According to PBE, CaBe2AsP [C2/m, No. 12] has a calculated E_gap of 0.6 eV.
According to PBEsol, Nb substituting for Ta in TiTaC2 [R-3m] (1 in 7) has a substitution energy of 0.2 eV.
At the PBE level, the (001) Mg3Ru2 surface [P4_132, No. 213] (7.0 Å thick layer) shows an E_vac − EF of 3.8 eV.
According to PBEsol, the (110) surface of chalcopyrite CuInSe2 [I-42d] (8.2 Å film) has an average nearest-neighbour interatomic distance of 2.400 Å, a separation of the film's two opposite outermost atomic planes of 6.661 Å and a minimum interatomic distance of 2.305 Å.
According to RPBE, YInGa4Al2N8 [Cm] (remark: doubtful: it includes the strain energy of another functional's geometry) has an E_f of -0.5 eV/atom.
At the PBE level, the (10-10) HfNb2Zr3C3N3 surface [P31m, No. 157] (4.8 Å thick layer) shows an E_vac − EF of 3.5 eV.
At the PBEsol level, the neutral point defect V_{Se} in ordered PbS0.75Se0.25 [R-3m, No. 166] (32 atoms per supercell) shows an average outward displacement of the defect's nearest neighbors of -0.085 Å and a largest displacement of a host atom of 0.141 Å.
According to MACE-MPA-0 (machine-learned potential), the neutral point defect V_{Si} in B20 nickel monosilicide [P2_13, No. 198] (supercell of 32 atoms, under silicon-rich conditions) has a defect formation enthalpy ΔHf of 0.0 eV.
According to LDA, the (110) surface of MgZnO2 [P4/mmm] (6.4 Å film) has a surface energy γ of 1.0 J/m².
According to PBE+D3(BJ), a 2D form of scandium chloride [R-3, No. 148] (thickness of 2 layers) (remark: doubtful) has a reciprocal of the direction-averaged inverse hole effective mass of 1.115 m0.
According to PET-OMAD-S (machine-learned potential), the (010) TaVO5 surface [P2_1/m, No. 11] (5.6 Å thick layer) has a surface energy γ of 0.6 J/m².
According to r2SCAN, the neutral point defect V_{Hf} in Hf2N2O [I4/mmm, No. 139] (25-atom supercell, referenced to the pure elements) has a defect formation enthalpy ΔHf of 14.8 eV.
At the PBE level, the (001) diamond-cubic germanium surface [Fd-3m, No. 227] (H-capped slab of thickness 10.1 Å) shows an IP of 4.8 eV.
According to PBE, the (11-20) ordered AlP0.5As0.5 surface [R3m, No. 160] (9.9 Å thick layer) has a calculated E_gap of 0.9 eV.
According to HSE06@PBE, the (11-20) surface of CdHgZn2S4 [P3m1] (3.9 Å film) has a calculated E_gap of 3.5 eV.
At the PBE level, the (100) titanium monosilicide surface [Cmmm, No. 65] (16.3 Å thick layer) shows an E_vac − EF of 3.8 eV.
At the PBEsol level, Zr substituting for Sr in SrPd5 [P6/mmm] (1 in 6) shows a N(E) within ~0.4 eV of EF of 0.825 states/eV per atom.
At the PBE0@PBE level, the (100) BaClBr surface [P4/nmm, No. 129] (9.9 Å thick layer) shows a calculated E_gap of 6.6 eV.
At the r2SCAN level, the (10-10) surface of cinnabar-type HgSe [P3121] (9.8 Å film) shows a calculated E_gap of 1.5 eV. Experiment gives bulk HgSe (F-43m) a band gap of 0.0 eV (zero-gap material).
According to r2SCAN, Bi4O4IBr3 [Pm, No. 6] has a volume per atom of 23 Å³/atom.
At the PBEsol level, the neutral point defect V_{S} (site 3 of 3) in Cd2Zn2S3Se [Pm, No. 6] (32-atom supercell, referenced to the pure elements) shows a defect formation enthalpy ΔHf of 2.2 eV.
At the PBE level, the neutral point defect Sb_{P} in GaAlPSb [P3m1, No. 156] (36-atom supercell, referenced to the pure elements) (remark: doubtful: it includes the strain energy of another functional's geometry) shows a defect formation enthalpy ΔHf of 0.6 eV.
At the r2SCAN+D3(BJ)-ATM level, the point defect Si_{N} in zirconium(IV) nitride [I4_1/amd, No. 141] (substitution level 1/16) (remark: doubtful) shows a substitution energy of 5.2 eV.
At the WC level, V3NbO10 [Amm2, No. 38] shows a volume per atom of 15 Å³/atom.